PbAl$_2$TiO$_6$ (I$\bar{4}$2m, #121), at 20 GPa
functional: GGA-PBEsol
reciprocal of the direction-averaged inverse hole effective mass: 0.713 m_e

WMo4S10 (Cm), +3% biaxial strain in the (100) plane
functional: GLLB-SC
reciprocal of the direction-averaged inverse hole effective mass: 0.695 m_e

Tl$_2$Y$_2$S$_3$O (Pm, #6), on the lattice of K2Y2S3O
functional: r²SCAN
reciprocal of the direction-averaged inverse hole effective mass: 0.459 m_e

AgLi$_3$H$_8$N$_4$ (I$\bar{4}$, #82), +3% biaxial strain in the (001) plane
functional: GGA-PBEsol
remark: doubtful
reciprocal of the direction-averaged inverse hole effective mass: 2.551 m_e

Mo$_2$S$_3$Se (P$\bar{3}$m1, #164)
functional: LDA
reciprocal of the direction-averaged inverse hole effective mass: 0.818 m_e

Pb2HfZrO6 (P4mm), +2% biaxial strain in the (100) plane
functional: mBJ
remark: doubtful
reciprocal of the direction-averaged inverse hole effective mass: 0.768 m_e

NaLuTi$_2$O$_6$ (Amm2, #38)
functional: r2SCAN+rVV10
reciprocal of the direction-averaged inverse hole effective mass: 1.504 m_e

Cu$_2$GaAlO$_4$ (Pnnm, #58), -3% biaxial strain in the (001) plane
functional: TASK
remark: doubtful
reciprocal of the direction-averaged inverse hole effective mass: 3.090 m_e

Hf3Si3N8 (Imm2)
functional: GGA-PBE
reciprocal of the direction-averaged inverse hole effective mass: 0.657 m_e

Y$_6$GaAlN$_8$ (P3m1, #156), on the lattice of In6GaAlN8
functional: GGA-PBE
reciprocal of the direction-averaged inverse hole effective mass: 1.353 m_e

perovskite cesium cadmium fluoride, -2.4% biaxial (001) strain at constant perpendicular cell length
functional: PW91
remark: doubtful
reciprocal of the direction-averaged inverse hole effective mass: 0.930 m_e

Sn$_3$GeS$_8$, nanosheet
functional: PW91
reciprocal of the direction-averaged inverse hole effective mass: 0.425 m_e